Calculated properties

When orthorhombic K4Na2Li2Te3Se [Fmm2] is calculated with DFT-r2SCAN, the average distance from Se to its 4 nearest neighbors is 2.819 Å.
When Y2TeSeF2 [C2/m] is calculated with DFT-r2SCAN, the average distance from Se to its 4 nearest neighbors is 2.864 Å and the average distance from Te to its 4 nearest neighbors is 3.017 Å.
When monoclinic Cu2CdSiS2Se2 [C2] is calculated with DFT-HSE06, the average distance from Se to its 4 nearest neighbors is 2.466 Å.
When monoclinic Cu2Ga2Te3Se [C2] is calculated with DFT-r2SCAN, the average distance from Se to its 4 nearest neighbors is 2.449 Å and the average distance from Te to its 4 nearest neighbors is 2.603 Å.
When monoclinic MgZnSeS [Cc] is calculated with DFT-r2SCAN, the average distance from Se to its 4 nearest neighbors is 2.509 Å and the average distance from S to its 4 nearest neighbors is 2.401 Å.
We ran DFT-r2SCAN on monoclinic Y2SeS2 [C2/m] and found that its average distance from Se to its 4 nearest neighbors is 2.869 Å and its average distance from S to its 4 nearest neighbors is 2.746 Å.
We ran DFT-r2SCAN on monoclinic Cu2HgSnS2TeSe [Cm] and found that its average distance from Se to its 4 nearest neighbors is 2.531 Å and its average distance from Te to its 4 nearest neighbors is 2.665 Å.
When monoclinic MgZnCd2Se4 [Cm] is calculated with DFT-r2SCAN, the average distance from Se to its 4 nearest neighbors is 2.586 Å.
We ran DFT-HSE06 on MgCd3SeSTe2 [Pm] and found that its average distance from Se to its 4 nearest neighbors is 2.661 Å and its average distance from S to its 4 nearest neighbors is 2.582 Å.
When monoclinic Ag4Ge2S4TeSe [Cm] is calculated with DFT-HSE06, the average distance from Se to its 4 nearest neighbors is 2.616 Å and the average distance from Te to its 4 nearest neighbors is 2.722 Å.
We ran DFT-r2SCAN on orthorhombic Zn3Se2S [Cmc2_1] and found that its average distance from Se to its 4 nearest neighbors is 2.452 Å.
When monoclinic Ir2Bi2SeS [P2_1] is calculated with DFT-HSE06, the average distance from Se to its 4 nearest neighbors is 2.567 Å and the average distance from S to its 4 nearest neighbors is 2.516 Å.